We ran r²SCAN on interstitial H (charge 0; as H on metal; nearest metals Zn at 1.7 Å, In at 2.2 Å, Zn at 2.5 Å, Ga at 2.8 Å and In at 3.1 Å) in low-density a-InGaZnO4 model with ρ = 5.24 g·cm⁻³ (remark: not checked against measurements; a learned potential made the glass; the structure isn't a minimum in HSE06; this form is never the stable one in HSE06) and found that its standard deviation of the whole ESR pattern from In, Ga and H hyperfine splittings is 17.7 mT, its standard deviation of the whole ESR pattern from In, Ga and H hyperfine splittings (without the nucleus that adds most) is 12.3 mT and its participation ratio of the spin (as a share of a cell of about 170 atoms) is 0.048.